First-principles data

Task: estimate the HSE06 result for USbSe (space group P4/nmm).
Answer: calculated Eg 0.00 eV

Task: estimate the r2SCAN result for trolleite (Al4(PO4)3(OH)3).
Answer: calculated Eg 6.57 eV